Computed values

crystal & case & functional & remark & solute energy at the most stable free-surface site on either side of the fracture, relative to substitutional solution in bulk Ru (negative = segregates) [eV] \\
\hline
yttrium impurity at the CSL Σ7 (21$\bar{3}$0)[0001] symmetric tilt boundary in close-packed hexagonal ruthenium & one solute per 0.61 nm² of boundary area & r²SCAN & not checked against measurements; the host has moments that may be an artifact & -4.14 \\